crystal; space group; system; method; remark; result
GaIn2PSb2; I-4m2, no. 119; -; r²SCAN; doubtful: the gap is so narrow that the bands may be crossed or inverted; theoretical minimum direct energy gap 0.023 eV
C8H18N2Te4; C2/m; -; HSE06+D3(BJ); -; "theoretical minimum direct energy gap 1.737 eV; reciprocal of the direction-averaged inverse hole effective mass 1.002 m₀"
CaHfN2; I41/amd, no. 141; using the CaTiN2 cell parameters; HSE06; -; theoretical minimum direct energy gap 0.603 eV
C7H8S; P21, no. 4; -; rVV10; -; theoretical minimum direct energy gap 3.394 eV